Simulation summary

DD-PBE0 on HSE06 geometries run on θ-alumina, H-N pair (Hᵢ–N_O), charge +1, spin 1/2, on the O site with 3 Al at a mean 1.79 Å, about C1 symmetry, nucleus: O with 3 Al at 1.75 to 1.89 Å, 2.6 Å from the atom with the most spin (remark: this charge is never the stable one) finished: isotropic hyperfine interaction with the oxygen-17 nucleus = -23.0 MHz, ¹⁷O anisotropic HFCC A_aniso (A∥ = A_iso + 2A_aniso) = -8.94 MHz, C_Q(¹⁷O) = 3.28 MHz, N↑ − N↓ in the atom's Voronoi cell = 0.050 electrons
LDA on r²SCAN+rVV10 geometries run on a free-standing (111) film of 6 cation layers cut from polar orthorhombic (Pca21) ZrO2, polar axis c, with 1 × (OH⁻ added on the positive face and H⁺ added on the negative face), doped with 1 Ti for Zr per 46 Å² cell, dopants in the middle layers (remark: not checked against measurements) finished: E_sol (from rutile TiO₂, releasing m-ZrO₂) = 0.447 eV per Ti